Computed values

DFT-r2SCAN predicts that a freestanding 2.34 nm (001) film of TiSi$_2$ in No. 70 (slab of 11 atomic planes, indexed with a shortest and c longest) has a relaxed interlayer spacing (layers 1 and 2 from the top) of 2.119 Å, a relaxed interlayer spacing (layers 2 and 3 from the top) of 2.142 Å and a relaxed interlayer spacing (layers 3 and 4 from the top) of 2.123 Å.
DFT-r2SCAN predicts that a freestanding 0.46 nm (111) film of AlTi in No. 123 (2-atomic-layer film, indexed in the four-atom cell setting) (remark: magnetic here, unlike the bulk, perhaps spuriously) has a relaxed interlayer spacing (layers 1 and 2 from the top) of 2.280 Å.
DFT-r2SCAN gives a freestanding 0.54 nm (010) film of TiSi in No. 62 (thickness of 3 atomic planes) a relaxed interlayer spacing (layers 1 and 2 from the top) of 1.796 Å and a relaxed interlayer spacing (layers 2 and 3 from the top) of 1.796 Å.
DFT-r2SCAN predicts that a free-standing 1.94 nm thick (100) film of RuAl in Pm-3m (13 atomic layers, both faces Al-terminated) has a relaxed interlayer spacing (layers 1 and 2 from the top) of 1.227 Å, a relaxed interlayer spacing (layers 2 and 3 from the top) of 1.564 Å and a relaxed interlayer spacing (layers 3 and 4 from the top) of 1.476 Å.
DFT-r2SCAN gives a freestanding 0.35 nm (10$\bar{1}$0) film of VSi$_2$ in No. 180 (5 atomic planes, both surfaces truncated at the Si plane 0.64 Å above the next Si plane) (remark: magnetic here, unlike the bulk, perhaps spuriously) a relaxed interlayer spacing (layers 1 and 2 from the top) of 0.845 Å, a relaxed interlayer spacing (layers 2 and 3 from the top) of 0.404 Å and a relaxed interlayer spacing (layers 3 and 4 from the top) of 0.404 Å.
DFT-r2SCAN gives a freestanding 0.7 nm (10$\bar{1}$0) film of Ru in No. 194 (atomic layers: 6, termination: Ru on both faces, cut 0.78 Å above the adjacent layer, top-face adsorbate: ordered Cl, 8.7 at./nm²) (remark: magnetic here, unlike the bulk, perhaps spuriously) a relaxed interlayer spacing (layers 1 and 2 from the top) of 0.825 Å, a relaxed interlayer spacing (layers 2 and 3 from the top) of 1.544 Å and a relaxed interlayer spacing (layers 3 and 4 from the top) of 0.731 Å.
DFT-r2SCAN predicts that a freestanding 0.5 nm (100) film of Nb in No. 229 (thickness of 3 atomic planes) has a relaxed interlayer spacing (layers 1 and 2 from the top) of 1.441 Å and a relaxed interlayer spacing (layers 2 and 3 from the top) of 1.441 Å.
DFT-PBEsol gives a freestanding 1.8 nm (111) film of Co in No. 225 (thickness of 9 atomic planes) a relaxed interlayer spacing (layers 1 and 2 from the top) of 1.937 Å, a relaxed interlayer spacing (layers 2 and 3 from the top) of 2.035 Å and a relaxed interlayer spacing (layers 3 and 4 from the top) of 1.987 Å.
DFT-r2SCAN gives a freestanding 0.67 nm (111) film of Ir in No. 225 (thickness of 3 atomic planes) a relaxed interlayer spacing (layers 1 and 2 from the top) of 2.158 Å and a relaxed interlayer spacing (layers 2 and 3 from the top) of 2.158 Å.
DFT-r2SCAN predicts that a free-standing 0.83 nm thick (010) film of NiSi in Pnma (5 atomic layers) has a relaxed interlayer spacing (layers 1 and 2 from the top) of 1.563 Å, a relaxed interlayer spacing (layers 2 and 3 from the top) of 1.668 Å and a relaxed interlayer spacing (layers 3 and 4 from the top) of 1.668 Å.
DFT-r2SCAN predicts that a free-standing 1.1 nm thick (111) film of Rh in Fm-3m (5 atomic layers, with 8 F atoms/nm² adsorbed in an ordered layer on the top face) has a relaxed interlayer spacing (layers 1 and 2 from the top) of 2.145 Å, a relaxed interlayer spacing (layers 2 and 3 from the top) of 2.211 Å and a relaxed interlayer spacing (layers 3 and 4 from the top) of 2.184 Å.
DFT-r2SCAN gives a freestanding 0.43 nm (110) film of ScAl$_3$ in No. 221 (atomic layers: 3, termination: Al on both faces) (remark: magnetic here, unlike the bulk, perhaps spuriously) a relaxed interlayer spacing (layers 1 and 2 from the top) of 1.404 Å and a relaxed interlayer spacing (layers 2 and 3 from the top) of 1.404 Å.
DFT-r2SCAN predicts that a freestanding 0.68 nm (110) film of WSi$_2$ in No. 139 (thickness of 3 atomic planes) has a relaxed interlayer spacing (layers 1 and 2 from the top) of 2.259 Å and a relaxed interlayer spacing (layers 2 and 3 from the top) of 2.259 Å.
DFT-r2SCAN gives a free-standing 0.64 nm thick (110) film of IrAl in Pm-3m (3 atomic layers, with 7.9 F atoms/nm² adsorbed in an ordered layer on the top face) a relaxed interlayer spacing (layers 1 and 2 from the top) of 2.129 Å and a relaxed interlayer spacing (layers 2 and 3 from the top) of 2.097 Å.
DFT-PBEsol predicts that a freestanding 4.99 nm (110) film of AlCo in No. 221 (thickness of 25 atomic planes) has a relaxed interlayer spacing (layers 1 and 2 from the top) of 2.012 Å, a relaxed interlayer spacing (layers 2 and 3 from the top) of 1.991 Å and a relaxed interlayer spacing (layers 3 and 4 from the top) of 1.996 Å.
DFT-r2SCAN predicts that a freestanding 1.03 nm (110) film of AlPt in No. 198 (18-layer slab, Al-terminated on both sides, surface layer 0.65 Å above the next Al/Pt layer before relaxation) has a relaxed interlayer spacing (layers 1 and 2 from the top) of 0.541 Å, a relaxed interlayer spacing (layers 2 and 3 from the top) of 0.587 Å and a relaxed interlayer spacing (layers 3 and 4 from the top) of 0.291 Å.
DFT-r2SCAN gives a freestanding 1.24 nm (111) film of NiSi$_2$ in No. 225 (12 atomic layers thick, terminated on each side by Si 0.78 Å above the next Ni plane before relaxation, ordered top-side O adsorption at 8×10¹⁴ atoms/cm²) a relaxed interlayer spacing (layers 1 and 2 from the top) of 0.762 Å, a relaxed interlayer spacing (layers 2 and 3 from the top) of 0.814 Å and a relaxed interlayer spacing (layers 3 and 4 from the top) of 1.506 Å.
DFT-r2SCAN predicts that a free-standing 1.86 nm thick (111) film of Cu in Fm-3m (9 atomic layers, with 9 O atoms/nm² adsorbed in an ordered layer on the top face) (remark: magnetic here, unlike the bulk, perhaps spuriously) has a relaxed interlayer spacing (layers 1 and 2 from the top) of 2.101 Å, a relaxed interlayer spacing (layers 2 and 3 from the top) of 2.062 Å and a relaxed interlayer spacing (layers 3 and 4 from the top) of 2.070 Å.
DFT-r2SCAN gives a freestanding 4.91 nm (111) film of CoSi$_2$ in No. 225 (slab of 48 atomic layers cleaved to leave Si 0.77 Å above the underlying Co plane on each face) a relaxed interlayer spacing (layers 1 and 2 from the top) of 0.649 Å, a relaxed interlayer spacing (layers 2 and 3 from the top) of 0.770 Å and a relaxed interlayer spacing (layers 3 and 4 from the top) of 1.516 Å.
DFT-r2SCAN predicts that a freestanding 1.12 nm (10$\bar{1}$0) film of Pd$_2$Si in No. 189 (slab of 14 atomic layers cleaved to leave Pd 0.34 Å above the underlying Si plane on each face) has a relaxed interlayer spacing (layers 1 and 2 from the top) of 0.255 Å, a relaxed interlayer spacing (layers 2 and 3 from the top) of 0.197 Å and a relaxed interlayer spacing (layers 3 and 4 from the top) of 1.536 Å.
DFT-r2SCAN gives a freestanding 2.9 nm (110) film of Mo in No. 229 (13 atomic layers thick, top surface covered by an ordered nitrogen overlayer at 7.1 atoms nm⁻²) a relaxed interlayer spacing (layers 1 and 2 from the top) of 2.229 Å, a relaxed interlayer spacing (layers 2 and 3 from the top) of 2.236 Å and a relaxed interlayer spacing (layers 3 and 4 from the top) of 2.230 Å.
DFT-r2SCAN gives a freestanding 1.05 nm (110) film of AlRh in No. 221 (5 atomic layers thick, top surface covered by an ordered chlorine overlayer at 8 atoms nm⁻²) a relaxed interlayer spacing (layers 1 and 2 from the top) of 2.130 Å, a relaxed interlayer spacing (layers 2 and 3 from the top) of 2.090 Å and a relaxed interlayer spacing (layers 3 and 4 from the top) of 2.101 Å.
DFT-r2SCAN predicts that a freestanding 0.48 nm (0001) film of MoP in No. 187 (atomic layers: 3, termination: P on both faces) has a relaxed interlayer spacing (layers 1 and 2 from the top) of 1.590 Å and a relaxed interlayer spacing (layers 2 and 3 from the top) of 1.590 Å.
DFT-r2SCAN gives a freestanding 0.66 nm (0001) film of NbSi$_2$ in No. 180 (thickness of 3 atomic planes) a relaxed interlayer spacing (layers 1 and 2 from the top) of 2.180 Å and a relaxed interlayer spacing (layers 2 and 3 from the top) of 2.198 Å.